Crystal & Symmetry & Functional & Result \\
\hline
orthorhombic zirconium niobium molybdenum germanide ZrNbMo2Ge2 & Pmn2_1 & PET-MAD-S 1.6 (machine-learned potential) & polycrystalline shear modulus in the Voigt-Reuss-Hill approximation 89.61 GPa; Hill Young's modulus E_H 227.4 GPa; frequency of the highest optical mode at Γ in the computed cell 296.1 cm-1; Poisson's ratio (Voigt–Reuss–Hill average) 0.269; longitudinal wave speed c_L in a polycrystal 5.754 km/s; transverse sound velocity v_t of the polycrystalline aggregate 3.235 km/s \\
anti-CdI2-type Ti2O & - & DFT (r2SCAN) & density of states within about 0.4 eV of the Fermi energy 0.358 states/eV per atom \\
monoclinic SnZrS2Te2 & Cm & r²SCAN+D3(BJ) & mean Te–neighbor distance (3 nearest neighbors) 2.936 Å \\
orthorhombic Sr4GeSi3 & Pmm2 & WC & density of states within about 0.4 eV of the Fermi energy 0.399 states/eV per atom \\